Simulation summary

With DFT (r2SCAN), we obtain for KNiO2 [I-42d] a largest atomic moment of 0.71 μB and a magnetisation of 0.21 T.

Calculations on LaNd₂O₁₂Ta₃ [P2₁] with r²SCAN+rVV10 yield a volume of 13.3 Å³/atom.